Computed values

With BEEF-vdW against the same mixture, we obtain for CsLa2H2S2 in R-3m (compare: mixture) an energy in BEEF-vdW above the mixture of its competing phases of 48 meV per atom.